Calculated properties

compound, case, method, remark, log10 of the uptake selectivity for Cu(111) over SiO2 (ratio of rates) at 250 °C, log10 of the uptake selectivity for Cu(111) over SiO2 (ratio of rates) at 400 °C, log10 of the uptake selectivity for Cu(111) over SiO2 (ratio of rates) at 550 °C
clean Cu(111) surface versus an a-SiO2 surface with 4.1 OH groups per nm², "initial uptake of MoCl5 after the inhibitor pyridine (100 Pa; a full layer wherever it stays), at 10 Pa precursor", transition-state theory on rev-vdW-DF2//r2SCAN+rVV10 (no better than guessing on published processes), "this method missed its lab check on sticking probabilities; first steps on ideal surfaces, not a film's selectivity; one patch of a glass that a learned potential made; the slab has a lower form; this approach missed its lab check on selectivity", 2.0, 2.5, 1.9